crystal & system & theory & remark & ⁷¹Ga quadrupole coupling C_Q (eQV_zz/h) [MHz] \\
\hline
amorphous Ga-Zn mixed oxide with a molar Ga-to-Zn ratio of 1:1 & Ga atom (bonded to 4 O at 1.84 to 1.87 Å), undefected host, quenched structure no. 1 & LAK on r2SCAN geometries & such values missed their lab check; a learned potential made the glass & 12.5 \\
InGaZnO4 (amorphous, quench rate = 270 K/ps) & Ga atom (bonded to 5 O; 3.51 Å from the defect) at an O vacancy holding one H (charge -1; as H on metal; the missing O was bonded to 1 In and 3 Zn; nearest metals In at 1.6 Å, In at 1.8 Å, Zn at 2.0 Å, Zn at 3.6 Å and In at 3.9 Å) & HSE06 on r2SCAN geometries & such values missed their lab check; a learned potential made the glass; metals trap two of the electrons, and in HSE06 such forms are almost never as stable as charge +1; includes a lasting rearrangement of the glass & -18.0 \\